{"formula": "Zn4SeS3", "sg": "P-43m, no. 215", "case": "boron atom occupying a selenium lattice site (B(Se)), ordered phase of the alloy", "xc": "DD-RSH-CAM", "distance from the B atom to its nearest neighbour, S (charge +5) [Å]": 1.82, "displacement of the B atom from the lattice site (charge +5) [Å]": 2.81, "distance from the B atom to its nearest neighbour, S (charge +3) [Å]": 1.85, "displacement of the B atom from the lattice site (charge +3) [Å]": 2.31, "distance from the B atom to its nearest neighbour, S (charge +1) [Å]": 1.87, "displacement of the B atom from the lattice site (charge +1) [Å]": 1.30}